According to PBEsol, CoNiAl [I4mm] (+3% uniaxial strain along [110]) has a net moment of 0.4 μB per atom.
According to PBEsol, an ultrathin sheet of TaVS₂Se₂ has a net moment of 0.2 μB per atom.
At the PBE level, RhNiCu [Fmm2, orthorhombic] (remark: doubtful) shows a net moment of 0.4 μB per atom.
According to PBE, ZrFe₆Si₆ [Cmmm, orthorhombic] (remark: doubtful) has a net moment of 0.0 μB per atom.
According to PBE+U, Ca₂LaMn₄O₈ [Amm2, orthorhombic] has a net moment of 0.6 μB per atom.
At the vdW-DF2 level, CdCu₃SnSiO₈ [R3m, rhombohedral] shows a net moment of 0.2 μB per atom.
According to WC, cubic SrVO3 [Pm-3m] has a net moment of 0.0 μB per atom.
At the r²SCAN level, Ba₂YFe₃O₈ [P4/mmm, tetragonal] shows a net moment of 0.0 μB per atom.